{"formula": "Sr3PdSb2", "sg": "Pnma", "xc": "r2SCAN", "remark": "another defect is cheaper", "lowest antisite pair formation energy [eV]": 2.46}
{"formula": "Tl2Ni3F8", "sg": "C2/m", "xc": "r²SCAN+U", "remark": "the magnetic order is undecided", "net magnetization [μB/atom]": 0.46}